First-principles data

With HSE06 hybrid DFT, we obtain for the point defect Ir(i) in monoclinic HfO2 (#14) (total spin moment of 1 μB in the 0 charge state and 0 μB in the -1 charge state, with a metastable structure in the 0 charge state) (remark: one charge is never the lowest (negative U)) a (0/−) thermodynamic transition level above the valence band edge of 3.40 eV and a (0/−) thermodynamic transition level below the conduction band edge of 2.32 eV. When SiC (4H, P63mc) is measured, the defect level below the conduction band is 1.45 eV (for W, deep donor (+/0), approximate optical photoionization threshold, photo-induced absorption threshold). Calculations on the point defect W(C) in 3C-SiC with HSE06 hybrid DFT (remark: spin-orbit coupling matters here, and is left out; less sure for a partly filled d or f shell) yield a (2+/+) thermodynamic transition level above the valence band edge of 1.35 eV, a (2+/+) thermodynamic transition level below the conduction band edge of 0.88 eV, a (+/0) thermodynamic transition level above the valence band edge of 1.86 eV and a (+/0) thermodynamic transition level below the conduction band edge of 0.36 eV. With dielectric-dependent range-separated hybrid r2SCAN, we obtain for iron interstitial embedded in the layer of an unsupported 2H-WSe2 monolayer (remark: the same atoms are lower as another defect; such values missed their lab check) a (0/−) thermodynamic transition level above the valence band edge of 1.88 eV, a (0/−) thermodynamic transition level below the conduction band edge of 0.70 eV and a Fermi-level position of the 0/-1 charge-state transition, with the vacuum level as zero of -3.89 eV. With r2SCAN meta-GGA, we obtain for the C(i)–H(i) pair in C (#227) (ground-state configuration in each charge state) a (+/0) thermodynamic transition level above the valence band edge of 0.55 eV, a pressure coefficient of ε(+1/0) − E_V of 1 meV/GPa and a pressure coefficient of the (+1/0) transition level relative to the conduction band, as depth below the CBM of 4 meV/GPa. With HSE06 hybrid DFT, we obtain for interstitial C in rutile MgF2 (P42/mnm) (remark: a lower state may be missing; the host's gap may be too narrow; this method missed its lab check) a (4+/2+) thermodynamic transition level above the valence band edge of 2.26 eV, a (4+/2+) thermodynamic transition level below the conduction band edge of 7.21 eV, a (2+/0) thermodynamic transition level above the valence band edge of 4.87 eV, a (2+/0) thermodynamic transition level below the conduction band edge of 4.60 eV, a (0/−) thermodynamic transition level above the valence band edge of 7.11 eV and a (0/−) thermodynamic transition level below the conduction band edge of 2.36 eV. Calculations on an added Al atom in a-Zn2SiO4 (ensemble mean over amorphous models, lowest-energy site in each) with PBEsol on r2SCAN geometries (remark: not checked against measurements; a learned potential made the glass; a charge between them is left out, as it didn't stay on the guest) yield a (3+/+) thermodynamic transition level above the valence band edge of 1.82 eV. Calculations on interstitial Ni inside the layer of free-standing monolayer GaSe with r2SCAN+rVV10 + spin-orbit coupling (remark: such values missed their lab check) yield a (−/2−) thermodynamic transition level above the valence band edge of 3.19 eV, a (−/2−) thermodynamic transition level below the conduction band edge of -0.62 eV and a Fermi-level position of the -1/-2 charge-state transition, with the vacuum level as zero of -2.87 eV. Experimentally, Si (Fd-3m) has a defect level below the conduction band of 107.5 meV (for Mg, donor, optical ionisation energy). Calculations on the point defect Mg(Si) in diamond cubic Si (ground-state configuration in each charge state) with r2SCAN meta-GGA (remark: the spin is unsure) yield a (+/0) thermodynamic transition level above the valence band edge of 0.05 eV, a pressure coefficient of ε(+1/0) − E_V of -5 meV/GPa and a pressure coefficient of the (+1/0) transition level relative to the conduction band, as depth below the CBM of -13 meV/GPa. With DD-r2SCAN, we obtain for the point defect Hf(Al) in α-Al2O3 (#167) (ground-state configuration in each charge state) (remark: not checked against measurements) a (+/0) thermodynamic transition level above the valence band edge of 7.86 eV, a pressure coefficient of ε(+1/0) − E_V of 7 meV/GPa and a pressure coefficient of the (+1/0) transition level relative to the conduction band, as depth below the CBM of 44 meV/GPa. Calculations on P on O's site in InGaZnO4 (P2/m) (with its cations ordered, on the O site with 2 Ga + 2 Zn neighbours at a mean 2.03 Å, net spin 1 μB at charge 0 and 0 μB at charge -1, in a metastable form at charge -1) with HSE06 hybrid DFT (remark: one charge is never the lowest (negative U)) yield a (0/−) thermodynamic transition level above the valence band edge of 2.53 eV and a (0/−) thermodynamic transition level below the conduction band edge of 0.49 eV. Calculations on the point defect Cl(S) in tungstenite (WS2) (#194) with DD-RSH-CAM (remark: a charge may not be stable; this method missed its lab check) yield a (0/−) thermodynamic transition level above the valence band edge of 1.57 eV and a (0/−) thermodynamic transition level below the conduction band edge of 0.05 eV. Calculations on an extra Ge atom in amorphous Si3N4 (mean over cells' lowest sites) with PBEsol on r2SCAN geometries (remark: not checked against measurements; a learned potential made the glass; the guest binds to a flaw of the glass in some cells) yield a (2+/0) thermodynamic transition level above the valence band edge of 1.03 eV.